- trigonal TiHfSe₂Te₂ [P3̄m1], neutral Vac_Te center, 54-atom cell: optB86b-vdW electronic density of states near the Fermi level (within about 0.4 eV) 0.562 states/eV per atom
- orthorhombic Cu₅Pt₂Ge [Pbam]: HSE06 electronic density of states near the Fermi level (within about 0.4 eV) 0.261 states/eV per atom
- hexagonal GaInCu₆ [P6̄m2], Li_Cu center (site 1 of 2), 1 in 36: GAM electronic density of states near the Fermi level (within about 0.4 eV) 0.288 states/eV per atom
- trigonal In₂V₄CN [P3̄m1], O_C center, 1 in 4: HSE06 electronic density of states near the Fermi level (within about 0.4 eV) 0.390 states/eV per atom
- Ni2CuIn [I-4m2], neutral In vacancy, 32-atom cell: r2SCAN (remark: doubtful: the average over energy may be far from the value at the Fermi level itself, and can even change the other way) electronic density of states near the Fermi level (within about 0.4 eV) 0.897 states/eV per atom
- tetragonal Ru₂LaSrGe₂ [P4mm], neutral Vac_Sr center, 24-atom cell: HSE06 electronic density of states near the Fermi level (within about 0.4 eV) 0.399 states/eV per atom
- monoclinic Al₄Cu₅Ni [Cm]: r2SCAN electronic density of states near the Fermi level (within about 0.4 eV) 0.304 states/eV per atom
- hexagonal Zn₅Au [P6̄2m]: MS2 electronic density of states near the Fermi level (within about 0.4 eV) 0.173 states/eV per atom
- Co4NiSi10 [I4/mmm]: v2-sregTM electronic density of states near the Fermi level (within about 0.4 eV) 0.292 states/eV per atom
- tetragonal NiMoTiHf [P4mm], neutral Vac_Ti center, 32-atom cell: r2SCAN electronic density of states near the Fermi level (within about 0.4 eV) 0.850 states/eV per atom
- orthorhombic SnRh₂ [Pnma]: HSE06 electronic density of states near the Fermi level (within about 0.4 eV) 0.484 states/eV per atom
- monoclinic Cu₂Co₂NbTa [Cm], neutral Co_Nb center (next to 3 Co, 9 Cu, 1 Nb and 3 Ta), 36-atom cell: r2SCAN+rVV10 electronic density of states near the Fermi level (within about 0.4 eV) 1.033 states/eV per atom